Computed values

Compound; System; Method; Remark; Result
O_As substitutional at a three-Ga-backed As dangling-bond site near the HfO2/GaAs(110) interface; GaAs side of interface 2, the lower (110) face of GaAs against HfO2, 1.1 Å in; TASK; "one site in one model; the defect moves or rebonds away from this site; includes a wider rearrangement of the stack; the same calculation in HSE06 missed its lab check"; transition level above valence band of GaAs (0/-2) 0.44 eV
InF3(01-12) slab; reaction In(tfac)2* + F* + Htfac(g) → In(tfac)3* + HF(g) (tfac = trifluoroacetylacetonate) at a top In atom (originally bonded to 6 F), in-plane supercell area: 1.17 nm2; rev-vdW-DF2//r2SCAN+rVV10; "not checked against measurements; a state may be metastable; crowded by its periodic images"; reaction energy of the ligand's uptake 1.03 eV